Simulation summary

compound & symmetry & case & functional & remark & result \\
\hline
vacuum-separated ZrO2 (010) slab containing 6 cation layers and constructed from the monoclinic structure (space group P21/c) & - & adsorbate density 1 H2O/27 Å² on each face & r2SCAN+rVV10 & not checked against measurements; sensitive to the arrangement of H & magnitude of the vacuum potential step across the slab 0.27 eV; IE shift vs. bare film (from bulk Ev, avg. of both faces) -1.11 eV \\
4H-SiC & P63mc & interstitial C next to interstitial O, 4H polytype, charge +2, Cs symmetry, local vibrational mode: the 3rd highest of 6 found about its light atoms & r2SCAN & further local modes may be missing & fraction of the mode's kinetic energy localized on the defect's O atom 0.68; squared amplitude of the mode's normalized mass-weighted eigenvector on one C atom 1.43 Å from the defect's C 0.10; mode KE fraction on one Si (1.67 Å from defect O) 0.06; fraction of the mode's kinetic energy localized on the defect's C atom 0.04; squared amplitude of the mode's normalized mass-weighted eigenvector on one C atom 1.39 Å from the defect's C 0.03; angle between the c axis and the displacement of the defect O atom 8 ° \\